DFT results

Crystal & System & Functional & Remark & log10 of the forward rate coefficient in s⁻¹ at 200 °C & log10 of the forward rate coefficient in s⁻¹ at 300 °C & log10 of the forward rate coefficient in s⁻¹ at 400 °C \\
\hline
dissociation of adsorbed Al(N(CH$_3$)$_2$)3 into Al(N(CH$_3$)$_2$)2* plus N(CH$_3$)$_2$* on mixed Al/Ni-terminated NiAl(110) preloaded with 8.5 CO per square nanometre & 1.64 nm² cell & harmonic transition-state theory on optB88-vdW//rev-vdW-DF2 & the same calculation in rev-vdW-DF2 missed its lab check on clean surfaces' barriers; the surface itself rearranges; may be too fast, as any rise to the separated fragments isn't counted & 1.8 & 3.2 & 4.2 \\